Formula & Space group & Theory & Magnetic moment [Bohr magnetons per atom] \\
\hline
ordered Cd$_{0.75}$Zn$_{0.25}$GeO$_3$ & I4$_1$/a, tetragonal & DFT (r2SCAN) & 0.00 \\
LiSrP & P-6m2 & DFT (r2SCAN) & 0.00 \\
InHf$_3$C & Pm-3m, cubic & DFT (PBEsol) & 0.00 \\
MoReO6 & Fm-3m & DFT (r2SCAN) & 0.00 \\
TlInS2 & I4/mcm & HSE06+D3 & 0.00 \\
CuPd$_2$CaH & P4/mmm, tetragonal & DFT (PBE) & 0.00 \\
In$_2$Te$_2$Se & R3m, rhombohedral & r2SCAN+rVV10 & 0.00 \\
Pb$_9$Mo$_2$S$_4$ & P-3m1, trigonal & r2SCAN+rVV10 & 0.00 \\